Computed values

rhombohedral AlSc₃YN₅ [R3m, No. 160], oxygen incorporated on the nitrogen sublattice (O_N) (site 1 of 5), substitution level 1/15 by MACE-MPA-0 (machine-learned potential) => substitution energy E_sub -3.49 eV
trigonal TiZrHfSe₆ [P3m1, No. 156], niobium incorporated on the hafnium sublattice (Nb_Hf), substitution level 1/4 by PBE+D3(BJ) => substitution energy E_sub 1.73 eV
monoclinic Al₆WTi [C2/m, No. 12], gallium incorporated on the aluminum sublattice (Ga_Al) (next to 8 Al, 2 Ti and 2 W), substitution level 1/18 by LAK (remark: doubtful: it includes the strain energy of another functional's geometry) => substitution energy E_sub 0.16 eV
sphalerite ZnTe, antimony incorporated on the tellurium sublattice (Sb_Te), substitution level 1/16 by PET-OMat-S (machine-learned potential) => substitution energy E_sub 1.24 eV
trigonal Sn₃S₅Se [P3m1, No. 156], arsenic incorporated on the selenium sublattice (As_Se), substitution level 1/4 by PBE+D3(BJ) (remark: doubtful) => substitution energy E_sub 1.53 eV
Ti2HfCN2 [P3m1], Na substituting for Hf, 1 in 4 by PBE => substitution energy E_sub 3.97 eV
hexagonal Mo₃NaS₃ [P6₃/m, No. 176], silver incorporated on the sodium sublattice (Ag_Na), substitution level 1/4 by PBE (remark: doubtful) => substitution energy E_sub 2.41 eV
Ti2NbAl9 [C2/m], Ga substituting for Al (site 1 of 4), 1 in 18 by PET-OMat-S (machine-learned potential) => substitution energy E_sub 0.01 eV
galena (PbS) [Fm3̄m, No. 225], phosphorus incorporated on the sulfur sublattice (P_S), substitution level 1/16 by r2SCAN => substitution energy E_sub 2.02 eV
hcp Co [P6₃/mmc, No. 194], palladium substitutional (Pd_Co), substitution level 1/36 by r2SCAN (remark: doubtful: it includes the strain energy of another functional's geometry) => substitution energy E_sub 0.34 eV
trigonal Bi₂Mg₂Ba [P3̄m1, No. 164], antimony incorporated on the bismuth sublattice (Sb_Bi), substitution level 1/12 by PBEsol => substitution energy E_sub -0.32 eV
tetragonal Ga₅Pd [I4/mcm, No. 140], nickel incorporated on the palladium sublattice (Ni_Pd), substitution level 1/4 by PW91 (remark: doubtful: it includes the strain energy of another functional's geometry) => substitution energy E_sub 0.42 eV
TaMoSe4, Cl substituting for Se (next to 1 Mo and 2 Ta) in a sheet, 1 in 24 by optB88-vdW (remark: doubtful: it includes the strain energy of another functional's geometry) => substitution energy E_sub -1.19 eV
TiO2 [P3121], P substituting for O, 1 in 18 by PBEsol (remark: doubtful: it includes the strain energy of another functional's geometry) => substitution energy E_sub 5.94 eV
rhombohedral InGaAsBi [R3m, No. 160], zinc incorporated on the indium sublattice (Zn_In), substitution level 1/7 by PBE (remark: doubtful: it includes the strain energy of another functional's geometry) => substitution energy E_sub 0.18 eV
orthorhombic ordered W₀.₂₅Mo₀.₇₅C [Imm2, No. 44], niobium incorporated on the tungsten sublattice (Nb_W), substitution level 1/4 by PET-MAD-S 1.6 (machine-learned potential) => substitution energy E_sub -0.35 eV
trigonal HfSTe [P3m1, No. 156], arsenic incorporated on the sulfur sublattice (As_S), substitution level 1/9 by PBE+D3(BJ) => substitution energy E_sub 1.85 eV
hexagonal NbVS₄ [P6̄m2, No. 187], cobalt incorporated on the vanadium sublattice (Co_V), substitution level 1/4 by PBE+D3(BJ) => substitution energy E_sub 1.77 eV
monoclinic ordered W₀.₇₅Mo₀.₂₅Si₂ [P2/m, No. 10], arsenic incorporated on the silicon sublattice (As_Si) (site 4 of 4), substitution level 1/16 by PBE => substitution energy E_sub 1.29 eV
trigonal TaSiC₂ [P3m1, No. 156], indium incorporated on the tantalum sublattice (In_Ta) (site 1 of 2), ε_biaxial = +1.5%, strain plane (0001) in the ordered-cell basis, doping level 1/8 by PET-OMat-S (machine-learned potential) => substitution energy E_sub 1.89 eV
L12 AgAu3 [Pm-3m], Cu substituting for Ag, 1 in 8 by r2SCAN => substitution energy E_sub 0.21 eV
Mg2Zn3O5 [R3m], N substituting for O (site 2 of 5), 1 in 15 by MACE-MPA-0 (machine-learned potential) => substitution energy E_sub 4.50 eV
orthorhombic SnCdZn₃Ag₃ [Pmm2, No. 25], antimony incorporated on the tin sublattice (Sb_Sn), substitution level 1/4 by PET-OMat-S (machine-learned potential) => substitution energy E_sub 0.12 eV
rhombohedral ordered Sc₀.₈Al₀.₂N [R3̄m, No. 166], mercury incorporated on the aluminum sublattice (Hg_Al), substitution level 1/4 by PBE (remark: doubtful: it includes the strain energy of another functional's geometry) => substitution energy E_sub 6.86 eV
trigonal In₃PSb₂ [P3m1, No. 156], tin incorporated on the indium sublattice (Sn_In) (next to 4 Sb), substitution level 1/12 by PBEsol => substitution energy E_sub 0.51 eV
cubic Hf₄C₃N [Pm3̄m, No. 221], titanium incorporated on the hafnium sublattice (Ti_Hf) (next to 6 C), substitution level 1/16 by PET-OMat-S (machine-learned potential) => substitution energy E_sub 0.45 eV
monoclinic InSc₄YN₆ [Cm, No. 8], tin incorporated on the scandium sublattice (Sn_Sc) (site 3 of 4), substitution level 1/8 by PET-OMat-S (machine-learned potential) => substitution energy E_sub 5.15 eV
zinc-blende GaP [F4̄3m, No. 216], zinc incorporated on the gallium sublattice (Zn_Ga), substitution level 1/16 by PET-OMat-S (machine-learned potential) => substitution energy E_sub 0.56 eV
CuAu-ordered Al₀.₅Ga₀.₅N [P4̄m2, No. 115], silicon incorporated on the nitrogen sublattice (Si_N), substitution level 1/16 by LDA => substitution energy E_sub 7.28 eV
K2ZrO3 [Pnma], Ba substituting for K, 1 in 8 by PBEsol => substitution energy E_sub 0.16 eV
famatinite Cu3SbS4 [I-42m], Si substituting for Sb, 1 in 4 by PBEsol => substitution energy E_sub -1.71 eV
ordered PtS₀.₂₅Se₁.₇₅, antimony incorporated on the platinum sublattice (Sb_Pt) (site 1 of 3) in a sheet, substitution level 1/8 by SevenNet-0 (machine-learned potential) => substitution energy E_sub 0.65 eV